{"formula": "a free-standing (100) film of 6 cation layers cut from polar orthorhombic (Pca21) ZrO2", "case": "polar axis c, 1×2 cell, bare, doped with 2 Sm for Zr and 1 O vacancy per 51 Å² cell, dopants in the second cation layer", "xc": "LDA on r²SCAN+rVV10 geometries", "remark": "not checked against measurements", "solution energy (taking up bixbyite Sm2O3 and giving off monoclinic ZrO2) [eV per Sm]": 0.329, "change on doping in the vacuum-level step (face near the dopants minus far face) [eV]": -0.40}